Within RPBE + transition-state theory with a kT/h prefactor, a Si dangling bond with mixed back-bonding (two O, one Si) near SiO$_{2}$-covered Si(110) (1.4 Å into the amorphous SiO2 from interface 1, total charge 0, reaction: Si• + NH3 → Si-NH2 + H) (remark: one path at one site in one model; the bonds that change differ from those named; the released atom ends up bonded, not free; only one step of a longer route, starting from an intermediate; not checked against measurements) is found to have a log10 of the ZPE-corrected reverse rate constant in s⁻¹ at 125 °C of 8.0 and a log10 of the ZPE-corrected reverse rate constant in s⁻¹ at 400 °C of 10.2.